clean TiN(100), reaction C4H4N* + H2 → pyrrole + H* at a full inhibitor layer of pyrrole (bound by pyrrole → C4H4N* + ½ H2; 3.9 per nm²), 1.78 nm² periodic slab model by optB88-vdW//r2SCAN+rVV10 (remark: r2SCAN+rVV10 missed its lab check on layers' densities and losses) -> reaction energy before product desorption, relative to the separated reactants 0.27 eV, overall energy change of reaction from isolated reactants to isolated products 1.14 eV, byproduct desorption energy, E_des 0.86 eV
amorphous HfO2 surface with an OH density of 6.7 nm⁻², reaction [C3H4F3S]* + HfCl4 → Cl* + [C3H4F3S]HfCl3 at a full inhibitor layer of CF3C2H4SH (bound by CF3C2H4SH + OH* → C3H4SF3* + H2O; 3.3 per nm²), less one molecule per cell,, 1.19 nm² periodic slab model by optB88-vdW//r2SCAN+rVV10 (remark: not checked against measurements; one patch of a glass that a learned potential made) -> overall energy change of reaction from isolated reactants to isolated products 0.75 eV
methylated a-SiO2 representing SiOCH, with surface densities of 2.8 nm⁻² for Si-CH3 and 1.4 nm⁻² for OH, reaction C10H23Si* + H2 → C10H24Si + H* at a full inhibitor layer of (dimethylamino)dimethyl(octyl)silane (bound by SiMe2(nOct)(NMe2) + H* → SiC10H23* + C2H7N; 0.7 per nm²), 1.45 nm² periodic slab model by rev-vdW-DF2//r2SCAN+rVV10 (remark: r2SCAN+rVV10 missed its lab check on layers' densities and losses; one patch of a glass that a learned potential made; the slab may have a lower form) -> reaction energy before product desorption, relative to the separated reactants 0.82 eV, overall energy change of reaction from isolated reactants to isolated products 1.65 eV, byproduct desorption energy, E_des 0.83 eV
hydroxyl-covered hexagonal La2O3(0001) (OH coverage 10.0 nm⁻²), reaction MoO2Cl2 → MoO2Cl* + Cl*, 1.20 nm² periodic slab model by rev-vdW-DF2//r2SCAN+rVV10 (remark: not checked against measurements; other bonds change too; the product is barely a minimum; the slab has a lower form; the surface has many forms, and lower ones may exist) -> reaction energy before product desorption, relative to the separated reactants -2.71 eV
β-Si3N4(0001) with 6.0 OH and 6.0 NH per nm², carrying the product of O-H* + Ru(PhEt)(Et-chd) → O-Ru(PhEt)(Et-chd·H)*, reaction Ru(PhEt)(Et-chd·H)* + H2 → RuH(PhEt)* + Et-chd·H2, 1.50 nm² periodic slab model by ωB97M-V//r2SCAN+rVV10 (remark: not checked against measurements; the slab has a lower form) -> reaction energy before product desorption, relative to the separated reactants 0.62 eV, overall energy change of reaction from isolated reactants to isolated products 0.76 eV, byproduct desorption energy, E_des 0.13 eV
clean Cu(111), reaction Ru(tmm)(CO)3 → Ru(tmm)(CO)2* + CO* (Ru(tmm)(CO)3 = tricarbonyl(trimethylenemethane)ruthenium) at a full inhibitor layer of thiophene (bound by thiophene → C4H3S* + ½ H2; 4.7 per nm²), less one molecule per cell,, 1.48 nm² periodic slab model by optB88-vdW//r2SCAN+rVV10 (remark: not checked against measurements; the inhibitors move aside, over an unknown barrier) -> reaction energy before product desorption, relative to the separated reactants -0.09 eV
clean Co(0001), reaction Hf(OiPr)4 → C12H27HfO4* + H* (by C-H scission; Hf(OiPr)4 = tetraisopropoxohafnium), 1.47 nm² periodic slab model by rev-vdW-DF2//r2SCAN+rVV10 (remark: not checked against measurements) -> reaction energy before product desorption, relative to the separated reactants -1.56 eV
clean tetragonal W2N(001) with a β-Mo2N-type structure, reaction Ru(EtCp)2 → C14H17Ru* + H* (by C-H scission, with the H going to the surface's N; Ru(EtCp)2 = bis(ethylcyclopentadienyl)ruthenium), 1.46 nm² periodic slab model by RPBE//r2SCAN+rVV10 (remark: not checked against measurements; its electronic state is in doubt; the slab has a lower form) -> reaction energy before product desorption, relative to the separated reactants 0.91 eV
monoclinic ZrO2(-111), hydroxylated (4.5 bridging OH per nm²), reaction O-H* + Ru(cymene)(chd) → O-Ru(chd)(cymene·H)* (Ru(cymene)(chd) = (1,3-cyclohexadiene)(p-cymene)ruthenium), 1.33 nm² periodic slab model by ωB97M-V//r2SCAN+rVV10 (remark: not checked against measurements) -> reaction energy before product desorption, relative to the separated reactants 0.09 eV
clean Ru(0001), reaction MeSO3H → O3SMe* + H* (by O-H scission; MeSO3H = methanesulfonic acid), 1.01 nm² periodic slab model by RPBE//r2SCAN+rVV10 (remark: not checked against measurements) -> reaction energy before product desorption, relative to the separated reactants -1.10 eV
clean Mo(110), reaction AlCl3 → AlCl* + Cl* + Cl*, 1.12 nm² periodic slab model by RPBE//r2SCAN+rVV10 (remark: not checked against measurements) -> reaction energy before product desorption, relative to the separated reactants -2.30 eV
bare Pnma-NiSi(010) (b < a, c), reaction C4H9S* → C4H9* + S* at a full inhibitor layer of butanethiol (bound by BuSH → C4H9S* + H*; 4.4 per nm²), 1.13 nm² periodic slab model by RPBE//r2SCAN+rVV10 (remark: r2SCAN+rVV10 missed its lab check on layers' densities and losses; the products may lie far above their lowest places; the slab has a lower form) -> reaction energy ΔE, products in the adsorbed state 0.26 eV
Si0.5Ge0.5(100)-(2×1) with the dangling bond of each dimer atom saturated by one H, reaction Si-H* + Si3H8 → Si-SiH(SiH3)2* + H2, 1.22 nm² periodic slab model by r2SCAN+rVV10 (remark: not checked against measurements; one random arrangement of the alloy) -> reaction energy before product desorption, relative to the separated reactants -0.54 eV, overall energy change of reaction from isolated reactants to isolated products -0.49 eV, byproduct desorption energy, E_des 0.05 eV
clean NiAl(110), reaction [C6H6N]* + Ru(EtCp)2 → EtCp* + [C6H6N]Ru(EtCp) (Ru(EtCp)2 = bis(ethylcyclopentadienyl)ruthenium) at a full inhibitor layer of aniline (bound by aniline → C6H6N* + ½ H2; 4.3 per nm²), less one molecule per cell,, 0.92 nm² periodic slab model by optB88-vdW//r2SCAN+rVV10 (remark: not checked against measurements) -> overall energy change of reaction from isolated reactants to isolated products 2.60 eV
amorphous Al2O3 surface with an OH density of 7.2 nm⁻², reaction SiH3Cl → SiH3* + Cl* (with one of the surface's OH pulled off it and onto the Si in the product's settled form, so that the unit has no bond to the surface), 1.11 nm² periodic slab model by ωB97M-V//r2SCAN+rVV10 (remark: not checked against measurements; a product has no bond to the surface, and might desorb; one patch of a glass that a learned potential made; the slab has a lower form) -> ΔE_rxn (separated reactants → adsorbed products, surface annealed) -1.05 eV
amorphous InGaZnO4 surface with an OH density of 6.9 nm⁻², reaction O-H* + RuCp2 → O-Ru(C5H5)* + CpH (RuCp2 = bis(cyclopentadienyl)ruthenium), 1.16 nm² periodic slab model by rev-vdW-DF2//r2SCAN+rVV10 (remark: not checked against measurements; one patch of a glass that a learned potential made; the slab has a lower form) -> reaction energy before product desorption, relative to the separated reactants 0.27 eV, overall energy change of reaction from isolated reactants to isolated products 1.88 eV, reaction energy from the separated reactants to the separated products, with the surface annealed 1.67 eV, byproduct desorption energy, E_des 1.60 eV
Si(100)-(2×1):Cl with one Cl per dimer atom, reaction Cl* + Hf(NEtMe)4 → NEtMe* + HfCl(NEtMe)3 (Hf(NEtMe)4 = tetrakis(ethylmethylamido)hafnium), 1.18 nm² periodic slab model by HSE06-D3(BJ)//r2SCAN+rVV10 with a ωB97M-V cluster correction (remark: not checked against measurements; the gaseous product is hardly bound there) -> reaction energy before product desorption, relative to the separated reactants -0.01 eV
amorphous MoO3 with 4.1 × 10¹⁴ OH/cm² (model of Mo native oxide), reaction Ru(PhEt)(Et-chd) → Ru(PhEt)* + Et-chd (Ru(PhEt)(Et-chd) = (1-ethyl-1,4-cyclohexadiene)(ethylbenzene)ruthenium), 1.46 nm² periodic slab model by optB88-vdW//r2SCAN+rVV10 (remark: not checked against measurements; one patch of a glass that a learned potential made) -> overall energy change of reaction from isolated reactants to isolated products -1.14 eV
amorphous WO3 with 4.1 OH per nm² (a model of tungsten's native oxide), carrying the product of O-H* + Ru(EtCp)(NC4H4) → O-Ru(EtCp)* + pyrrole, reaction Ru(EtCp)* + H2 → RuH* + EtCpH, 1.46 nm² periodic slab model by HSE06-D3(BJ)//r2SCAN+rVV10 (remark: not checked against measurements; one patch of a glass that a learned potential made; the reference surface relaxed to a lower form) -> reaction energy before product desorption, relative to the separated reactants 0.24 eV, reaction energy from the separated reactants to the separated products, with the surface annealed 2.98 eV
wurtzite-type CoO(0001) surface with a bridging OH coverage of 5.7 nm⁻² (model of the native oxide of Co), reaction O-[C3H9Si]* + HfCl4 → O-HfCl3* + [C3H9Si]Cl at a full inhibitor layer of (dimethylamino)trimethylsilane (bound by SiMe3(NMe2) + H* → SiC3H9* + C2H7N; 2.8 per nm²), 1.40 nm² periodic slab model by r2SCAN+rVV10 (remark: not checked against measurements; other bonds change too) -> overall energy change of reaction from isolated reactants to isolated products -1.19 eV
native-oxide model for ruthenium consisting of a disordered RuO2 layer on Ru(0001) with 3.8 OH per square nanometre, reaction AlMe2(OiPr) → AlMe(OiPr)* + Me* (AlMe2(OiPr) = isopropoxodimethylaluminium), 1.57 nm² periodic slab model by r2SCAN+rVV10 (remark: not checked against measurements; a structure isn't fully relaxed; one patch of a glass that a learned potential made; the reference surface relaxed to a lower form) -> reaction energy before product desorption, relative to the separated reactants -3.38 eV
clean W(110), reaction PC8H19O3* → C8H18 + PHO3* at a full inhibitor layer of octylphosphonic acid (bound by OctPO3H2 → PC8H18O3* + ½ H2; 5.4 per nm²), 1.48 nm² periodic slab model by RPBE//r2SCAN+rVV10 (remark: r2SCAN+rVV10 missed its lab check on layers' densities and losses; other bonds change too; the products may lie far above their lowest places) -> reaction energy ΔE, products in the adsorbed state -0.74 eV